First-principles data

alpha-Al2O3 (R-3c), Ca on Al's site next to F on O's site, in its lowest form at each charge by HSE06 hybrid DFT (remark: not checked against measurements) => ΔE_f (q = 0) at a hydrostatic volume change ΔV/V_0 = -1.5% 307 meV, ΔE_f (q = 0) at a hydrostatic volume change ΔV/V_0 = +1.5% -304 meV, ΔE_form (-2% biaxial strain, (001) plane, q = 0) 764 meV, ΔE_form (+2% biaxial strain, (001) plane, q = 0) -759 meV, strain-induced shift in formation energy for the lowest-energy defect orientation, uniaxial stress along [100], -1% strain, q = 0 106 meV, strain-induced shift in formation energy for the lowest-energy defect orientation, uniaxial stress along [100], +1% strain, q = 0 -154 meV
zinc-blende gallium arsenide, Taᵢ defect, ground-state structure at each charge state q by HSE06 hybrid DFT => formation energy relative to the unstrained crystal at -1.5% hydrostatic volume strain, charge +1, Fermi energy at the valence band edge 95 meV, formation energy relative to the unstrained crystal at +1.5% hydrostatic volume strain, charge +1, Fermi energy at the valence band edge -90 meV, change in defect formation energy at -2% biaxial strain in the (001) plane, most favorable orientation, charge state +1, Fermi level at the VBM 188 meV, change in defect formation energy at +2% biaxial strain in the (001) plane, most favorable orientation, charge state +1, Fermi level at the VBM -27 meV, E_form(ε = -1%) − E_form(ε = 0), uniaxial σ ∥ [110], q = +1, E_F = E_V, lowest-energy orientation 78 meV, E_form(ε = +1%) − E_form(ε = 0), uniaxial σ ∥ [110], q = +1, E_F = E_V, lowest-energy orientation -14 meV
bixbyite indium(III) oxide, nearest-neighbor Hf(In)–V(In) pair, ground-state structure at each charge state q by HSE06 hybrid DFT (remark: not checked against measurements) => formation energy relative to the unstrained crystal at -1.5% hydrostatic volume strain, charge -2, Fermi energy at the valence band edge 76 meV, formation energy relative to the unstrained crystal at +1.5% hydrostatic volume strain, charge -2, Fermi energy at the valence band edge -90 meV, change in defect formation energy at -2% biaxial strain in the (001) plane, most favorable orientation, charge state -2, Fermi level at the VBM -46 meV, change in defect formation energy at +2% biaxial strain in the (001) plane, most favorable orientation, charge state -2, Fermi level at the VBM -276 meV, E_form(ε = -1%) − E_form(ε = 0), uniaxial σ ∥ [110], q = -2, E_F = E_V, lowest-energy orientation -27 meV, E_form(ε = +1%) − E_form(ε = 0), uniaxial σ ∥ [110], q = -2, E_F = E_V, lowest-energy orientation -56 meV
2H-aluminum nitride, nearest-neighbor Sc(Al)–Sc(Al) pair, ground-state structure at each charge state q by HSE06 hybrid DFT (remark: not checked against measurements) => formation energy relative to the unstrained crystal at -1.5% hydrostatic volume strain, charge -1, Fermi energy at the valence band edge 330 meV, formation energy relative to the unstrained crystal at +1.5% hydrostatic volume strain, charge -1, Fermi energy at the valence band edge -323 meV, E_form(ε_biax = -2%) − E_form(ε_biax = 0), (001) plane, q = -1, E_F = E_V 850 meV, E_form(ε_biax = +2%) − E_form(ε_biax = 0), (001) plane, q = -1, E_F = E_V -925 meV, E_form(ε = -1%) − E_form(ε = 0), uniaxial σ ∥ [100], q = -1, E_F = E_V, lowest-energy orientation 143 meV, E_form(ε = +1%) − E_form(ε = 0), uniaxial σ ∥ [100], q = -1, E_F = E_V, lowest-energy orientation -173 meV
Si2N2O (Cmc21), C on N's site next to a vacancy of N, in its lowest form at each charge by HSE06 hybrid DFT (remark: the supercell may bias an open shell's anisotropy; not checked against measurements) => formation energy relative to the unstrained crystal at -1.5% hydrostatic volume strain, charge -1, Fermi energy at the valence band edge 40 meV, formation energy relative to the unstrained crystal at +1.5% hydrostatic volume strain, charge -1, Fermi energy at the valence band edge -38 meV, E_form(ε_biax = -2%) − E_form(ε_biax = 0), (001) plane, q = -1, E_F = E_V -212 meV, E_form(ε_biax = +2%) − E_form(ε_biax = 0), (001) plane, q = -1, E_F = E_V 124 meV, change in defect formation energy at -1% strain under uniaxial stress along [100], charge state -1, Fermi level at the VBM -2 meV, change in defect formation energy at +1% strain under uniaxial stress along [100], charge state -1, Fermi level at the VBM -12 meV
zinc-blende InP (F-43m), Sn on In's site next to interstitial H, in its lowest form at each charge by HSE06 hybrid DFT (remark: the pair may not be bound) => formation energy relative to the unstrained crystal at -1.5% hydrostatic volume strain, charge +2, Fermi energy at the valence band edge 112 meV, formation energy relative to the unstrained crystal at +1.5% hydrostatic volume strain, charge +2, Fermi energy at the valence band edge -109 meV, change in defect formation energy at -2% biaxial strain in the (001) plane, most favorable orientation, charge state +2, Fermi level at the VBM 255 meV, change in defect formation energy at +2% biaxial strain in the (001) plane, most favorable orientation, charge state +2, Fermi level at the VBM 83 meV, E_form(ε = -1%) − E_form(ε = 0), uniaxial σ ∥ [110], q = +2, E_F = E_V, lowest-energy orientation 125 meV, E_form(ε = +1%) − E_form(ε = 0), uniaxial σ ∥ [110], q = +2, E_F = E_V, lowest-energy orientation 6 meV
ordered Hf₀.₅Zr₀.₅O₂ (Pc), nearest-neighbor Ga(Hf)–W(Hf) pair, ordered alloy, ground-state structure in each charge state by HSE06 hybrid DFT (remark: the supercell may bias an open shell's anisotropy; not checked against measurements) => formation energy relative to the unstrained crystal at -1.5% hydrostatic volume strain, charge -1, Fermi energy at the valence band edge -70 meV, formation energy relative to the unstrained crystal at +1.5% hydrostatic volume strain, charge -1, Fermi energy at the valence band edge 59 meV, E_form(ε_biax = -2%) − E_form(ε_biax = 0), (001) plane, q = -1, E_F = E_V -185 meV, E_form(ε_biax = +2%) − E_form(ε_biax = 0), (001) plane, q = -1, E_F = E_V 24 meV, change in defect formation energy at -1% strain under uniaxial stress along [100], charge state -1, Fermi level at the VBM -27 meV, change in defect formation energy at +1% strain under uniaxial stress along [100], charge state -1, Fermi level at the VBM 8 meV
4H-silicon carbide, Nb(Si) defect, ground-state structure at each charge state q by HSE06 hybrid DFT (remark: not checked against measurements) => ΔE_f (q = 0) at a hydrostatic volume change ΔV/V_0 = -1.5% 185 meV, ΔE_f (q = 0) at a hydrostatic volume change ΔV/V_0 = +1.5% -180 meV, ΔE_form (-2% biaxial strain, (001) plane, q = 0) 557 meV, ΔE_form (+2% biaxial strain, (001) plane, q = 0) -562 meV, strain-induced shift in formation energy for the lowest-energy defect orientation, uniaxial stress along [100], -1% strain, q = 0 85 meV, strain-induced shift in formation energy for the lowest-energy defect orientation, uniaxial stress along [100], +1% strain, q = 0 -133 meV
tetragonal rutile tin dioxide, vanadium atom occupying a Sn lattice site, ground-state structure at each charge state q by HSE06 hybrid DFT (remark: the supercell may bias an open shell's anisotropy; not checked against measurements) => ΔE_f (q = 0) at a hydrostatic volume change ΔV/V_0 = -1.5% -145 meV, ΔE_f (q = 0) at a hydrostatic volume change ΔV/V_0 = +1.5% 138 meV, ΔE_form (-2% biaxial strain, (001) plane, q = 0) -237 meV, ΔE_form (+2% biaxial strain, (001) plane, q = 0) 194 meV, change in defect formation energy at -1% strain under uniaxial stress along [100], charge state 0 -22 meV, change in defect formation energy at +1% strain under uniaxial stress along [100], charge state 0 23 meV